Calculated properties

Formula, System, Functional, Remark, Energy relative to 0.75 perovskite BaTiO3 + 0.25 perovskite BaSnO3 [meV per formula unit]
a (111) superlattice of perovskite BaTiO3 and BaSnO3, "3 and 1 cation planes in turn, stress-free", LDA, not checked against measurements, -8.6